DFT results

AMSET (on r2SCAN's bands) gives CdCu₂GeSe₂S₂ in C2, no. 5 an electron drift mobility in the PV cell of 1111.6 cm2/V·s and a hole mobility μp in the solar cell of 50.0 cm2/V·s.

r2SCAN+U predicts that KFeO(CO3) in P21/c has a volume of 12.9 A^3/atom.

r2SCAN+rVV10 predicts that NbSe in Pnma, no. 62 has a volume of 21.6 A^3/atom.

r²SCAN gives IrRhMn in P4/mmm, no. 123 a compression modulus of 234 GPa.

r2SCAN+rVV10 predicts that ZnHfP in Pm, no. 6 has a net magnetic moment μ of 0.00 μ_B/atom.

r²SCAN predicts that Mn3MoN4 in I-42m has a compression modulus of 127 GPa.

r²SCAN predicts that AlInZn₃N₄ in Pc, no. 7 has a volume of 12.1 A^3/atom.

r2SCAN+U gives V₆ZrO₈ in I-42m, no. 121 a maximum local magnetic moment of 2.20 μ_B, a μ_0M_s of 0.00 T and an E(lowest non-FM order) − E(FM) of -246 meV per magnetic atom.

r²SCAN gives wurtzite-derived CdGeN₂ a ΔEf of -0.11 eV/atom.

r²SCAN gives Sr₅GeP₂ in P2₁/c, no. 14 a mass density of 3.59 g cm⁻³ and a cohesive energy (E_coh) of 3.47 eV/atom.

r²SCAN predicts that a Sr₇SnB₆O₁₈(11-20) slab in R-3, no. 148 has a surface energy σ of 0.94 J/m².

PBEsol+DMFT at 600 K, paramagnetic gives Mn₃Mg₅O₈ in R-3m, no. 166 (double counting: following, bands: pbesol, kelvin: 600) a paramagnetic DFT+DMFT gap of 4.1 eV, a maximum persistent local moment μ_loc (one Cartesian component, paramagnetic DMFT) of 4.83 μ_B and a largest DMFT instantaneous local moment m_inst along the spin quantisation axis of 4.85 μ_B.